DFT results

At the r²SCAN level, orthorhombic Cu$_{3}$TaSe$_{2}$S$_{2}$ [Pmn2$_{1}$] shows an ε$_{elec}$ from r2SCAN of 11.17.

At the r²SCAN level, hexagonal SrBeSi [P6$_{3}$/mmc] shows a modulus of elasticity in shear of 50 GPa and an E of 117 GPa.

According to r²SCAN, orthorhombic RhSn$_{4}$ [Ccce] (spin polarisation off) has an enthalpy of formation of -0.20 eV per atom.

According to r²SCAN, hexagonal ScPtIn [P$\bar{6}$2m] has an enthalpy of formation of -1.03 eV per atom.

According to r2SCAN+U, BaMnO2 [P3121] has a largest site-resolved magnetic moment of 3.81 μB, a net magnetization of 0.00 T and a ferromagnetic stabilization energy relative to the lowest competing magnetic order of -86 meV per magnetic atom.

According to r²SCAN, cubic Bi$_{25}$BO$_{40}$ [P23] has a calculated electronic band gap of 0.94 eV.

At the r²SCAN level, Sr2CaBN3 [P4/mmm] shows a cell volume per atom of 16.5 A^3/atom.

At the HSE06 level, rhombohedral BP [R3m] shows a net spin moment of 0.00 μB per atom.

According to derived from HSE06, and from the study of self-trapping (r2SCAN, with the carrier's self-interaction removed), with any spin-orbit correction, rhombohedral K$_{4}$Zn$_{5}$W$_{6}$O$_{25}$ [R3] has a calculated E$_{g}$ (incl. any SOC shift) − small electron polaron level depth of 3.01 eV.

At the r2SCANh level, monoclinic Ta$_{2}$Te$_{2}$O$_{11}$ [C2/c] shows a calculated electronic band gap of 2.94 eV.

At the DD-RSH-CAM, as a correction to r2SCAN+rVV10 level, the (010) surface of Cs6Sb2Se7 [P-1] shows an ionisation energy (DD-RSH-CAM) of 3.82 eV and an electron affinity χ calculated with DD-RSH-CAM of 0.80 eV.

At the r2SCAN+U+rVV10 level, Fe2Si4O11 [P-1] shows a largest site-resolved magnetic moment of 3.66 μB, a net magnetization of 0.00 T and a ferromagnetic stabilization energy relative to the lowest competing magnetic order of -207 meV per magnetic atom.

According to RPBE, spinel CdCr$_{2}$O$_{4}$ (100) [Fd$\bar{3}$m] has an O adsorption energy (RPBE) of 0.70 eV, a RPBE-calculated adsorption energy E$_{ads}$ for CO of -0.45 eV and a difference in adsorption energy (O minus CO) calculated with the RPBE functional of 1.15 eV.

According to r2SCAN+rVV10, orthorhombic InSnS$_{2}$Cl [Pnma] has a modulus of elasticity in shear of 14 GPa and an E of 36 GPa.

As measured, FeTaO4 (P42/mnm) has an ordered moment of 2.96 μB (for Fe, 77 K). At the r2SCAN+U level, tetragonal FeTaO$_{4}$ [I4$_{1}$md] shows a largest site-resolved magnetic moment of 4.00 μB, a net magnetization of 0.00 T and a ferromagnetic stabilization energy relative to the lowest competing magnetic order of -86 meV per magnetic atom.

At the r²SCAN level, monoclinic SrNd$_{2}$Ga$_{2}$O$_{7}$ [Cc] shows a formation energy ΔE$_{cp}$ relative to the most competing phases of 32 meV per atom.

At the HSE06 level, tetragonal SiC [P4$_{2}$/mnm] shows a net spin moment of 0.00 μB per atom.

According to r²SCAN, orthorhombic BeWN$_{2}$ (100) [Pnnm] has a VBM depth below vacuum of 3.17 eV.

According to r²SCAN, rhombohedral CaLa$_{8}$Pd$_{6}$ [R$\bar{3}$] has a calculated electronic band gap of 0.00 eV.

At the r2SCAN+rVV10 level, cubic WN$_{2}$ (111) [Fd$\bar{3}$m] shows a surface energy γ of 1.44 J m⁻².

According to r2SCAN+rVV10, Si4O7Te [Cm] has a cell volume per atom of 17.3 A^3/atom.

At the r²SCAN level, cubic Sc$_{2}$Ni$_{6}$B [Fm$\bar{3}$m] shows a crystal density of 7.10 g cm⁻³, a formation energy ΔE$_{cp}$ relative to the most competing phases of -14 meV per atom, a cohesive energy of the solid of 5.15 eV per atom and a DOS at E$_{F}$ of 0.52 per eV per atom.

At the r²SCAN level, triclinic Ca$_{3}$HgZn$_{2}$Al$_{10}$Te$_{20}$ [P1] shows a crystal density of 4.71 g cm⁻³ and a cohesive energy of the solid of 3.27 eV per atom.

At the r2SCAN+U level, tetragonal Mo$_{3}$O$_{4}$ [I4$_{1}$/amd] shows an enthalpy of formation of -1.62 eV per atom.